Calculated properties

compound & space group & method & result \\
\hline
RuNi2Al2Ge & I4/mmm, no. 139 & SOGGA & density of states within about 0.4 eV of the Fermi energy 0.445 states/eV per atom \\
Mg3ZrTi2Pd6 & Immm, no. 71 & HISS & density of states within about 0.4 eV of the Fermi energy 0.548 states/eV per atom \\
Hf2Zr2GeSi & C2, no. 5 & DFT-HSE06 & density of states within about 0.4 eV of the Fermi energy 0.366 states/eV per atom; Γ-point frequency of the computational cell's topmost phonon branch 329.7 cm^-1; energy relative to the composition-weighted average of Hf4GeSi and Zr4GeSi in their I422 forms 0.469 meV/atom \\
Sr5CaAg4Zn2 & C2/m, no. 12 & DFT (LDA) & density of states within about 0.4 eV of the Fermi energy 0.702 states/eV per atom \\
La2W4SiGe3C2 & I4mm, no. 107 & HISS & density of states within about 0.4 eV of the Fermi energy 0.260 states/eV per atom \\
TiTaMoAl & Cmm2, no. 35 & DFT-r2SCAN & density of states within about 0.4 eV of the Fermi energy 0.523 states/eV per atom; Γ-point frequency of the computational cell's topmost phonon branch 330.3 cm^-1 \\
MgLaScIn & Imm2 & DFT-PBEsol & density of states within about 0.4 eV of the Fermi energy 0.791 states/eV per atom \\
SrIrIn2 & Cmcm, no. 63 & r²SCAN+rVV10 & density of states within about 0.4 eV of the Fermi energy 0.481 states/eV per atom \\
Ta2TiCo9 & P-3m1, no. 164 & DFT-HSE06 & density of states within about 0.4 eV of the Fermi energy 0.262 states/eV per atom; Γ-point frequency of the computational cell's topmost phonon branch 322.6 cm^-1 \\
MgY2ScN & P4/mmm, no. 123 & DFT-HSE06 & density of states within about 0.4 eV of the Fermi energy 0.455 states/eV per atom \\
ordered Mg0.5Cd0.5Ge2 & P2/m, no. 10 & HSEsol+SOC & density of states within about 0.4 eV of the Fermi energy 0.209 states/eV per atom; energy relative to the composition-weighted average of MgGe2 and CdGe2 in their R-3m forms 7.585 meV/atom \\
CuO & P3m1, no. 156 & DFT (LDA) & density of states within about 0.4 eV of the Fermi energy 1.110 states/eV per atom \\